{"formula": "hexagonal lanthanum(III) oxide", "sg": "P-3m1", "case": "Sn incorporated on the La sublattice, net spin 0 μB at charge -1 and 1 μB at charge -2, in a metastable form at charge -1", "xc": "HISS", "remark": "one charge is never the lowest (negative U); one vibration describes it poorly; from an extrapolated curve; such barriers missed their lab check, and real ones can be far lower", "classical capture barrier from the configuration-coordinate curves (electron capture at charge -1) [eV]": 0.44, "Marcus capture barrier (electron capture at charge -1) [eV]": 0.33}
{"formula": "Si dangling bond backed by two O and one Si near the SiO2/Si(111) interface", "case": "1.4 Å into the amorphous SiO2 from interface 1, total charge 0, reaction: Si• + H2O → Si-OH + H", "xc": "HISS", "remark": "one path at one site in one model; the bonds that change differ from those named; the released atom ends up bonded, not free; an end point may not be fully relaxed; the path dips below its end; only one step of a longer route, starting from an intermediate; not checked against measurements", "energy of the final state relative to the neutral dangling bond alone and H2O in the gas [eV]": -1.04}